Q: What does r2SCAN+rVV10 give for HgIn2Sn2 (P21/m)?
A: The volume is 26.3 Å³ per atom.